[HSE06 on r²SCAN geometries] InGaZnO4 in the amorphous phase, Ga atom (bonded to 5 O; 3.93 Å from the defect) at interstitial H (charge -1; as a hydroxyl; nearest metals In at 2.5 Å, Ga at 2.6 Å, Ga at 2.7 Å, In at 2.8 Å and Ga at 2.9 Å) (remark: such values missed their lab check; a learned potential made the glass; metals trap two of the electrons, and in HSE06 such forms are almost never as stable as charge +1): nuclear quadrupole coupling constant C_Q of ⁷¹Ga = -24.2 MHz